Computed values

1. hexagonal Ba2LiAuAs2 (space group No. 187), (10-10) plane strained biaxially by +2%, remaining dimensions unchanged: PBEsol lowest Γ-point phonon frequency excluding acoustic modes (imaginary reported as negative) 59.51 cm⁻¹
2. triclinic MgZnSi2Sb3P (space group No. 1), +1.6% uniaxial strain parallel to [001]: r2SCAN lowest Γ-point phonon frequency excluding acoustic modes (imaginary reported as negative) 63.97 cm⁻¹
3. GaAs (space group P42/mnm), +3.6% biaxial strain in the (001) plane: AM05 lowest Γ-point phonon frequency excluding acoustic modes (imaginary reported as negative) 42.28 cm⁻¹
4. tetragonal SrCuBi (space group No. 109): PBEsol lowest Γ-point phonon frequency excluding acoustic modes (imaginary reported as negative) 45.08 cm⁻¹
5. orthorhombic NiSbO2 (space group No. 20), +3% [100] uniaxial strain, lateral dimensions fixed: MACE-MPA-0 (machine-learned potential) (remark: doubtful: it relaxed to a cell whose proportions differ from the given one's by over 8%) lowest Γ-point phonon frequency excluding acoustic modes (imaginary reported as negative) -139.8 cm⁻¹
6. monoclinic Ag2MgSnS3Se (space group No. 8): PBEsol lowest Γ-point phonon frequency excluding acoustic modes (imaginary reported as negative) 37.82 cm⁻¹
7. rhombohedral Sn2Ge2SSe3 (space group No. 160), -0.75% uniaxial strain parallel to [11-20]: r2SCAN lowest Γ-point phonon frequency excluding acoustic modes (imaginary reported as negative) 37.68 cm⁻¹
8. monoclinic ZnAsP (space group No. 8): PBEsol lowest Γ-point phonon frequency excluding acoustic modes (imaginary reported as negative) 81.36 cm⁻¹